Computed values

crystal, symmetry, system, method, remark, top zone-centre optical mode [1/cm]
Zr2N2Te, P63/mmc, +2% biaxial strain in the (0001) plane, HSE, without LO-TO splitting, 671